DFT results

According to r²SCAN, an O atom (bonded to 1 In and 3 Zn; 3.80 Å from the defect) at interstitial H (charge -1; as a hydroxyl; nearest metals Ga at 2.4 Å, In at 2.5 Å, Zn at 2.6 Å, In at 2.7 Å and Zn at 2.7 Å) in a-InGaZnO$_4$ obtained at a quenching rate of 270 K ps⁻¹ (remark: not checked against measurements; a learned potential made the glass; it may ionize in a larger cell; metals trap two of the electrons, and in HSE06 such forms are almost never as stable as charge +1; includes a lasting rearrangement of the glass; without the cell's charged background, about 0.2 eV higher per unit of positive charge; with the core hole its sign may differ) has an initial-state O 1s binding-energy shift (relative to its element's mean in the defect-free film) of 0.01 eV and an initial-state O 1s binding-energy shift (relative to the same atom without the defect) of 0.06 eV.